Calculations on CuPt-type GaAs0.5Sb0.5 with PBE (remark: doubtful) yield a D(E) averaged from about 0.2 eV below to about 0.2 eV above EF of 0.028 states/eV per atom.
With LDA, we obtain for MnP-type chromium monophosphide (biaxial ε∥ = +1.5%, (001) plane) a D(E) averaged from about 0.2 eV below to about 0.2 eV above EF of 0.797 states/eV per atom, an energy relative to the unstrained structure of 6.588 meV atom⁻¹ and an average in-plane stress (σxx + σyy)/2 (tensile > 0) of 5.981 GPa.
With PBE, we obtain for Na2PbGeO4 (P-3m1) (at 4 GPa) a D(E) averaged from about 0.2 eV below to about 0.2 eV above EF of 0.572 states/eV per atom.
Calculations on ordered Ge0.75Sn0.25 (R3m, #160) with PBEsol yield a D(E) averaged from about 0.2 eV below to about 0.2 eV above EF of 0.072 states/eV per atom.
Calculations on GeSiCSn (Pmm2, #25) (4.5 GPa) with PBEsol yield a D(E) averaged from about 0.2 eV below to about 0.2 eV above EF of 0.247 states/eV per atom and a ⟨vF⟩ of 8.702 10⁵ m/s.
With PBE, we obtain for the Rh-Cd compound RhCd2 (P4/mmm, #123) (biaxial ε∥ = -0.8%, (001) plane) a D(E) averaged from about 0.2 eV below to about 0.2 eV above EF of 0.332 states/eV per atom and a ⟨vF⟩ of 7.835 10⁵ m/s.
Calculations on ScRuFe2O6 (R3) (+1.5% shear strain between [0001] and [11-20]) with PBEsol (remark: doubtful) yield a D(E) averaged from about 0.2 eV below to about 0.2 eV above EF of 0.395 states/eV per atom and a spin polarization near the Fermi level of -66.60 %.
Calculations on Sr2TiTaO6 (P4/mmm) (-1.5% uniaxial strain along [100]) with WC yield a D(E) averaged from about 0.2 eV below to about 0.2 eV above EF of 0.195 states/eV per atom, an energy relative to the unstrained structure of 3.283 meV atom⁻¹ and a uniaxial stress σ (positive in tension) of -5.665 GPa.
With PBE, we obtain for B2 MgY (Pm-3m) a D(E) averaged from about 0.2 eV below to about 0.2 eV above EF of 1.252 states/eV per atom and a ⟨vF⟩ of 2.993 10⁵ m/s.
Calculations on dinickel germanide (P63/mmc, #194) (constrained to the Ni2Si lattice) with revPBE yield a D(E) averaged from about 0.2 eV below to about 0.2 eV above EF of 0.548 states/eV per atom and a highest spin magnetic moment among all atomic sites of 0.000 μ_B.
Calculations on CoCu3 (R-3m) (-1.5% biaxial strain in the (11-20) plane) with WC yield a D(E) averaged from about 0.2 eV below to about 0.2 eV above EF of 0.657 states/eV per atom, a ⟨vF⟩ of 4.220 10⁵ m/s, a spin polarization near the Fermi level of -48.49 % and a highest spin magnetic moment among all atomic sites of 1.494 μ_B.
With PBE, we obtain for silicon carbide (P-6m2, #187) a D(E) averaged from about 0.2 eV below to about 0.2 eV above EF of 0.292 states/eV per atom, a ⟨vF⟩ of 10.66 10⁵ m/s and a relative total energy (R3m phase taken as zero) of 1307 meV atom⁻¹.
With revPBE, we obtain for the palladium platinum telluride PdPtTe2 (P-3m1, #164) (+2.4% strain along the [1-100] axis, no transverse cell relaxation) a D(E) averaged from about 0.2 eV below to about 0.2 eV above EF of 0.526 states/eV per atom.
Calculations on ordered Zr0.5Hf0.5Si2 (F222, #22) with PBEsol yield a D(E) averaged from about 0.2 eV below to about 0.2 eV above EF of 0.319 states/eV per atom.
With PBEsol, we obtain for the Ni-Ag-Al compound NiAg2Al3 (P4/mmm, #123) a D(E) averaged from about 0.2 eV below to about 0.2 eV above EF of 0.238 states/eV per atom.
Calculations on the Rh-Ni-Cu-Al compound Rh2NiCu2Al5 (C2/m, #12) (+0.8% uniaxial strain parallel to [010]) with PBEsol yield a D(E) averaged from about 0.2 eV below to about 0.2 eV above EF of 0.313 states/eV per atom, an energy relative to the unstrained structure of 0.584 meV atom⁻¹ and a uniaxial stress σ (positive in tension) of 1.747 GPa.